Compound  Space group  Theory  K_0 [GPa]
BaSrHfTiO6  P4/nmm  GGA-PBEsol  174